| crystal | system | method | remark | log10 of the prefactor in s⁻¹ (including the zero-point term, 900 °C) |
|---|---|---|---|---|
| low-k organosilicate glass (SiCOH) with a 2:3 CH3:Si ratio (Si27C18O45H54 supercell) | reaction Si-CH3 + NH3 → Si-NH2 + CH4 of one molecule with one Si-CH3 bond, for one representative 1.84 Å Si–C bond, attacked Si coordinated by 3 O and 1 C, leaving C by 3 H and 1 Si, at 109°, 110° and 113° to the breaking bond | transition-state theory on r²SCAN+rVV10 | not checked against measurements; the glass is a bond-switching model; no tunnelling or back reaction | 11.8 |